Calculations on the (10-13) surface of FeZrCl6 [P-31c] with r2SCAN+rVV10 yield a surface energy of 0.27 J/m². With PBEsol, we obtain for the Hf3Re (001) surface [Immm] a surface energy of 2.35 J/m². Calculations on the HfZr2O (021) surface [C2/c] with r²SCAN yield a surface energy of 1.86 J/m². With r²SCAN, we obtain for the Ca2HfO4 (010) surface [Pbam] a surface energy of 1.32 J/m². Calculations on the cementite-type Pd3P (111) surface with r²SCAN yield a surface energy of 1.24 J/m². Calculations on the Ag16MnGe7O24 (111) surface [P1] with r²SCAN yield a surface energy of 0.69 J/m². With r²SCAN, we obtain for the (11-21) surface of TiGe2 [P6222] a surface energy of 1.35 J/m². Calculations on the LuFe2BC (001) surface [Cmcm] with r²SCAN yield a surface energy of 2.72 J/m². With r²SCAN, we obtain for the (111) surface of TiVO4 [C2221] (remark: may be polar) a surface energy of 0.71 J/m². With r2SCAN+rVV10, we obtain for the (22-1) surface of CaCd2Te3 [Cc] a surface energy of 0.42 J/m². Calculations on the CdAlSbS (01-18) surface [R3m] with r2SCAN+rVV10 yield a surface energy of 0.68 J/m². Calculations on the Hf5Ru3 (104) surface [P4/mmm] with r²SCAN yield a surface energy of 2.16 J/m².